Q: What does r2SCAN on r2SCAN+rVV10 geometries give for an N atom (bonded to 2 C and As; one of 3 alike) of gaseous tris(dimethylamino)arsine (As(NMe2)3) (isolated molecular species)?
A: The net Bader charge of the nitrogen atom in the ground state is -1.25 e, the Bader charge on core-ionised N, counting the hole's positive charge is -1.17 e and the peak-to-peak variation of the initial-state nitrogen 1s shift among like atoms is 0.06 eV.

Q: What does r2SCAN+rVV10 give for a parallel bilayer of MoS2 with its upper layer shifted 5/12 of the cell's long diagonal from AbA AbA stacking (at -2% biaxial strain, sites lettered from the bottom, anions in capitals, AbA BcB is at 1/3) (remark: not checked against measurements)?
A: The ΔE_tot w.r.t. AbA BcB stacking is 7.55 meV per unit cell, the vertical separation between the closest atomic planes of neighboring layers is 3.198 angstrom and the out-of-plane potential difference (top minus bottom, in vacuum) is -30.8 mV.

Q: What does r2SCAN+rVV10 give for β-Si3N4(0001) precovered with 6.0 F nm⁻² and 6.0 NH nm⁻², with a further 2.7 HF nm⁻² adsorbed (periodic surface cell, 1.50 nm² in area) (remark: a rebuilt layer, which a real surface needn't reach)?
A: The Bader charge state (average net charge) of newly added F attached to 1 Si is -0.87 e and the mean F-Si bond length for added F bonded to 1 Si is 1.615 angstrom.

Q: What does binary-encounter-Bethe (BEB) theory on Hartree-Fock orbitals with an ωB97M-V threshold give for gaseous GeMe3Br (name: bromotrimethylgermane) (remark: not checked against measurements)?
A: The total electron impact ionisation cross-section at 70 eV is 16.3 Å², the total electron impact ionisation cross-section at 100 eV is 15.5 Å², the total electron impact ionisation cross-section at 200 eV is 11.8 Å², the total electron impact ionisation cross-section at 500 eV is 6.72 Å² and the total electron impact ionisation cross-section at 1000 eV is 4.02 Å².

Task: estimate the PBEsol result for a single Cu adatom on a 1-ML pseudomorphic Rh overlayer on Ru(0001) (remark: the same calculation in r2SCAN+rVV10 missed its lab check on metal adatoms; the added element's arrangement is assumed).
Answer: ΔE_ads from the free atom (negative = exothermic) -3.387 eV

Task: estimate the transition-state theory on HSE06-D3(BJ)//r2SCAN+rVV10 with a CCSD(T) cluster correction result for the reaction H(g) + Cl* → HCl(g) (abstraction by a radical) at a surface Si atom on strained Si0.5Ge0.5(001)-(2×1):Cl, lattice-matched in plane to Si (strain −2.0%) (slab model with a 2.36 nm² lateral cell) (remark: r2SCAN+rVV10 missed its lab check on barriers; one random arrangement of the alloy).
Answer: common logarithm of the barrier-crossing frequency per free site, in s⁻¹, from the gas at 1 Torr and 400 °C 2.1, common logarithm of the barrier-crossing frequency per free site, in s⁻¹, from the gas at 1 Torr and 600 °C 3.1, common logarithm of the barrier-crossing frequency per free site, in s⁻¹, from the gas at 1 Torr and 800 °C 3.6 and common logarithm of the barrier-crossing frequency per free site, in s⁻¹, from the gas at 1 Torr and 1000 °C 4.0

Task: estimate the PBEsol on rescaled r2SCAN geometries result for the V_Si–B complex in orthorhombic NiSi (nickel monosilicide) (Pnma) (B neighbouring 6 Ni and 2 Si, vacancy creation included, B dissolved from rhombohedral α-B, Si removed to its elemental phase) (remark: not checked against measurements).
Answer: solution energy E_sol excluding zero-point energy 1.54 eV

Q: What does HSE06 give for V_O near the a-HfO2/a-In3GaZn2O8 interface (distance to interface 1 = 1.7 Å, in a-In3GaZn2O8, neighbors 1 × Ga, 2 × In, 1 × Zn, EF − E_VBM(a-In3GaZn2O8) = 0, μ from the O2 molecule) (remark: one site in one model; a nearby site is lower; a lower state of another sort isn't counted; a lower structure may be missing; not checked against measurements)?
A: The E_form(q = +2) is 0.33 eV.

Task: estimate the r2SCAN+rVV10 result for a free-standing (101) film of 12 cation layers cut from non-polar orthorhombic (Pbcn) Hf0.5Zr0.5O2 (indexed on a 4.9 × 5.7 × 5.2 Å cell, Hf and Zr in alternate planes, bare) (remark: not checked against measurements).
Answer: surface energy (mean of both faces) 1.8 J/m^2, relative energy ΔE referenced to monoclinic P21/c bulk 512.1 meV per cation, parent-crystal ΔE vs. bulk monoclinic (P21/c) 131.9 meV per cation and magnitude of the vacuum-level step across the film 0.07 eV

Task: estimate the HSE06 on r2SCAN geometries result for an In atom (neighbours O at 2.07, 2.10, 2.11, 2.12 and 2.24 Å; nearest metal Ga at 2.84 Å; 5.09 Å from the defect) at an O vacancy (charge +1; the missing O was bonded to 1 In and 2 Ga; nearest metals In at 1.8 Å, Ga at 1.8 Å, Ga at 2.8 Å, Ga at 3.2 Å and Zn at 3.6 Å) in amorphous InGaZnO4 of low density (4.75 g/cm³) (remark: not checked against measurements; a learned potential made the glass; this method's Ga and In couplings were 30 to 70% too small in two measured radicals; the isotropic part lacks core polarization; this form is never the stable one in HSE06).
Answer: isotropic ¹¹⁵In HFCC 204 MHz, ¹¹⁵In hyperfine interaction along the principal axis of weakest coupling 197 MHz, ¹¹⁵In hyperfine coupling tensor principal component (intermediate in magnitude) 198 MHz and principal value of A(¹¹⁵In) with the largest magnitude 217 MHz

Task: estimate the scalar-relativistic CCSD(T) result for a pair of neutral K atoms in vacuum (ΔE = E_pair − ΣE_atom, lowest electronic state identified) (remark: not checked against measurements).
Answer: potential energy of interaction with the atoms 0.2 Å apart 7128.0 eV, potential energy of interaction with the atoms 0.25 Å apart 4586.3 eV, potential energy of interaction with the atoms 0.3 Å apart 3090.6 eV, potential energy of interaction with the atoms 0.35 Å apart 2122.3 eV, potential energy of interaction with the atoms 0.4 Å apart 1511.3 eV and potential energy of interaction with the atoms 0.45 Å apart 1113.8 eV

Q: What does RPBE//rev-vdW-DF2 give for the surface reaction PtCl2(CO)2(a) → PtCl2(CO)(a) + CO(a) over Si-terminated PtSi(011) (axes b < a < c) (remark: a pose with a barely broken bond is lower; it probably has a faster way to split; only an estimate, as no saddle converged; the top lies below the separated reactants or products)?
A: The ETS − EIS, with the adsorbed reactant as initial state is -0.09 eV.

Q: What does PBE0-D3(BJ)//ωB97X-D3(BJ) give for dissociative ionization of gas-phase GeHF2Cl by electron impact to give GeF2Cl⁺ + H + 2e⁻ (remark: not checked against measurements)?
A: The thermodynamic threshold energy at 0 K is 12.81 eV.

Q: What does RPBE give for a single Mo adatom on a 1-ML pseudomorphic Zn overlayer on Cu(100) (remark: the same calculation in r2SCAN+rVV10 missed its lab check on metal adatoms; the adatom is metastable, as it's lower once it enters or rearranges the surface; the adatom is partly embedded, or the surface buckles under it; the added element's arrangement is assumed)?
A: The ΔE_ads from the free atom (negative = exothermic) is -2.334 eV.

Q: What does PBEsol on r2SCAN+rVV10 geometries give for a shorted capacitor of polar (Pca21) Hf0.5Zr0.5O2 (001) between SrO-ended SrVO3(001) electrodes (8 cation planes thick, ordered alloy, cubic perovskite SrVO3 strained to fit the film, abrupt single-domain model, polarization counted from cubic fluorite) (remark: the same calculation in r2SCAN+rVV10 missed its lab check; the electrode is strained by up to 6.8%; sensitive to spin; includes any change in the interface's bonding)?
A: The change in electron Schottky barrier height on polarization reversal (P away from minus toward the electrode) is -0.35 eV.

Task: estimate the TASK on r2SCAN geometries result for heavily cadmium-doped GaAs (F-43m, 1.4×10²¹ dopant atoms/cm³ on 6.25% of the gallium sites) (periodically repeated neutral dopants, lattice constants fixed at the undoped r2SCAN values, no SOC) (remark: the same calculation in HSE06 missed its lab check).
Answer: computed ΔEg (undoped host, same hole density, jellium background) 0.013 eV, blue shift of the absorption edge of the undoped host at the same hole concentration in jellium 0.648 eV, optical mass m_opt with the acceptors replaced by host atoms and jellium at the same hole count 0.429 mₑ and ħω_p (unscreened, undoped host with jellium background, equal hole density) 2.10 eV

Task: estimate the r2SCAN ΔSCF on r2SCAN+rVV10 geometries result for a surface Al atom (bonded to 4 O, and to O of the adsorbate; 2.4 Å below the adsorbate-free surface's top heavy atom) beside intact adsorbed H2O on bare a-Al2O3 surface (adsorbed at a surface density of 0.90 × 10¹⁴ per cm²) (remark: one small patch, and a learned potential made the glass; at best metastable, as a reacted form is lower).
Answer: ΔBE(Al 2p3/2) vs. the substrate peak 0.37 eV, initial-state contribution to the Al 2p3/2 core-level shift relative to the substrate peak 0.21 eV and final-state component of the Al 2p3/2 CLS (referenced to the substrate line) 0.16 eV

Q: What does scalar-relativistic r2SCAN give for an isolated neutral Cd–Hf atom pair (for the lowest state found, signed by the polarity of the hafnium end)?
A: The dipole moment function μ(R) at R = 0.4 Å is -0.45 D, the dipole moment function μ(R) at R = 0.45 Å is 0.58 D, the dipole moment function μ(R) at R = 0.5 Å is 1.79 D, the dipole moment function μ(R) at R = 0.6 Å is -0.42 D, the dipole moment function μ(R) at R = 0.7 Å is 4.61 D and the dipole moment function μ(R) at R = 0.8 Å is 4.24 D.

Q: What does PBE0-D3(BJ)/SMD//B3LYP-D4 with 12 explicit outer waters give for the aqueous equilibrium [Cu(H2O)4]⁺ + CO3²⁻ ⇌ [Cu(CO3)(H2O)]⁻ + 3 H2O (ligand, in any protonation state: carbonate) (remark: the same calculation in ωB97M-V/SMD missed its lab check; the method's mean absolute error on like measurements is 2.2 log units)?
A: The log stability constant (log₁₀ K) at 25 °C is 6.5.

Task: estimate the HSE06 (partly with r2SCAN force constants) + T-matrix and Boltzmann transport result for Mg on Si's site in 4H-SiC (P63mc) (4H polytype, quasi-cubic (k) Si site, charge -2, no free-carrier scattering, 1e20 defects/cm³) (remark: the same calculation in r2SCAN missed its lab check on dopants that give free carriers; the defect's scattering is probably a little low).
Answer: mean defect-induced phonon scattering rate at 2 THz 0.082 ns⁻¹, mean defect-induced phonon scattering rate at 3 THz 0.41 ns⁻¹, mean defect-induced phonon scattering rate at 4 THz 1.4 ns⁻¹, mean defect-induced phonon scattering rate at 6 THz 14 ns⁻¹, mean defect-induced phonon scattering rate at 8 THz 120 ns⁻¹ and mean defect-induced phonon scattering rate at 12 THz 60 ns⁻¹

Task: estimate the optB88-vdW//rev-vdW-DF2 result for the elementary step HCOOH* → COOH* + H* on O-covered Mo(110) with 6.2 preadsorbed O atoms per nm² (slab area 1.12 × 10⁻¹⁴ cm² per cell) (remark: the same calculation in rev-vdW-DF2 missed its lab check on clean surfaces' barriers; the barrier may be too high, as the path starts above the reactants' lowest state; the layer rearranges into a higher form than its reference, and a lower one may exist).
Answer: reverse Ea relative to isolated adsorbed products 0.88 eV and transition-state energy relative to that on the clean surface, both referenced to the gas phase 0.48 eV

Task: estimate the transition-state theory on rev-vdW-DF2//r2SCAN+rVV10 result for the reaction O-H* + Ge2H6 → O-GeH2(GeH3)* + H2 on dehydrated a-SiO2 (1.4 free OH nm⁻², strained and exposed Si) (at a gas pressure of 10 Pa, in a 1.45 nm² simulation cell) (remark: this method missed its lab check on sticking probabilities; one patch of a glass that a learned potential made; the slab has a lower form; with estimated vibrations).
Answer: log10 of the forward rate constant from the adsorbed state (s⁻¹) at 250 °C -6.1

Q: What does B2GP-PLYP-D3(BJ)//ωB97X-D3(BJ) give for the gas-phase ion-pair dissociation e⁻ + TiCl3(NCO) → TiCl2(NCO)⁺ + Cl⁻ + e⁻ (remark: not checked against measurements)?
A: The thermodynamic threshold energy at 0 K is 9.04 eV.

Q: What does B3LYP-D4/C-PCM give for the first transition state in the aqueous cleavage of the Si-C bond of Si(OH)F2-CH3 (a cluster model of a low-k organosilicate) by OH⁻ (3 further explicit waters, etchant at 1 mol/L, associative path; at this point: Si-O forms and 2 H transfers)?
A: The Si-C bond distance (bond to the leaving group) is 1.855 angstrom, the magnitude of the imaginary frequency ν‡ is 107 cm-1, the length of the forming Si–O bond is 2.160 angstrom and the angle between the forming bond and the leaving-group bond is 85 deg.

Task: estimate the RPBE//rev-vdW-DF2 result for decomposition of surface-bound SiH3CH3 to SiH2CH3* and H* on Ru/Si-terminated CsCl-type RuSi (110) (remark: it probably has a faster way to split).
Answer: ETS − EIS, with the adsorbed reactant as initial state 0.40 eV and transition-state level on the energy profile, with the gas-phase reactant as zero -0.48 eV

Q: What does r2SCAN with HSE06 band edges give for a silicon atom occupying an oxygen lattice site (Si_O) in rutile tin dioxide (P4_2/mnm) (dopant-favourable growth limit, (Δμ_Si, Δμ_O) = (-3.45, -2.81) eV with respect to the elements) (remark: an unsure finite-size correction; not checked against measurements)?
A: The formation energy E_f of the defect with charge +6 for a Fermi level at the top of the valence band is -7.50 eV, the formation energy E_f of the defect with charge +5 for a Fermi level at the top of the valence band is -5.85 eV, the formation energy E_f of the defect with charge +4 for a Fermi level at the top of the valence band is -4.66 eV and the midgap formation energy is 1.04 eV.

Task: estimate the rev-vdW-DF2 result for Mo((CH3)3CNH2)((CH3)3CN)(NH) adsorbed on Mo/N-terminated β-Mo2N(001).
Answer: minimum Mo(ads)-Mo(surf) bond distance 2.48 angstrom, d_min(N–Mo), adsorbate N to surface Mo 2.03 angstrom, maximum C-C bond length within the adsorbate 1.54 angstrom, length of the longest Mo-N bond within the adsorbed species 2.25 angstrom and length of the longest C-N bond within the adsorbed species 1.51 angstrom

Q: What does RPBE on rev-vdW-DF2 geometries give for one Sc atom on a free-standing 1H-TaS2 monolayer with a top-bottom S vacancy pair at the closest possible separation (remark: the same calculation in r2SCAN+rVV10 missed its lab check)?
A: The binding energy at the global-minimum site with respect to the free atom, positive if bound is 5.30 eV, the ΔETS for atom permeation, referenced to the gas-phase atom is -2.61 eV, the energy at the most stable site relative to an adatom on the pristine sheet is 0.37 eV and the transition-state energy for passing through the sheet, relative to an adatom on the pristine sheet is 3.06 eV.

Task: estimate the B3LYP-D4/C-PCM result for aqueous Si-N acid hydrolysis of Si(NHSiH3)(NH2)2-NH2 (SiN cluster model) with H3O⁺ (explicit solvation by 3 further H2O, 1 mol dm⁻³ etchant, by an associative mechanism) (remark: this method missed its lab check; ωB97M-V's Si-N barriers are far below those from measured etch rates).
Answer: ΔG(lower → upper point) at T = 25 °C using the barrier-determining pair from ωB97M-V 16.4 kJ/mol

Task: estimate the PBE0-D3(BJ) result for the gas-phase reaction InCl2(NHMe) → InCl2 + NHMe.
Answer: d(In-N) to the leaving ligand in the reactant 1.987 angstrom, cumulative Wiberg-Mayer bond order of the leaving ligand to the remaining fragment 0.96, relaxed force constant of the dissociating bond 258 N/m, QTAIM charge of the leaving ligand in the reactant -0.46 e and unrelaxed electronic dissociation energy 258 kJ/mol

Q: What does PBEsol on HSE06 geometries give for a silicon–oxygen divacancy (V_Si–V_O) in hafnon (hafnium silicate) (charge -3, spin 1/2, about Cs symmetry, nucleus: O with 1 Si at 1.62 Å and 2 Hf at 2.14 to 2.24 Å, 2.14 Å from the atom with the most spin)?
A: The ¹⁷O hyperfine coupling (Axx + Ayy + Azz)/3 is -40.0 MHz, the b(¹⁷O) in A∥ = a + 2b is -1.59 MHz and the Voronoi spin population of the atom is 0.019 electrons.

Task: estimate the LC-ωPBE-D3(BJ)/SMD//B3LYP-D4 result for the aqueous cleavage of the In-O bond of In(OH)F(H2O)-OIn(OH)2(H2O) (a cluster model of In2O3) by HF with H3O⁺ (3 further explicit waters, etchant at 1 mol/L, its parts already together, a path on which the metal first binds the new group) (remark: this method missed its lab check; the change with temperature is unreliable; the metal has fewer neighbors than in many solids, so may react far more easily than its film; the metal may hold too few waters; ωB97M-V's barriers on metals are below measured ones; forms with a further bridge, which can be much lower, were left out).
Answer: log₁₀(k_TST/s⁻¹) per bond (80 °C, [preassociated etchant] = 1 M) 6.1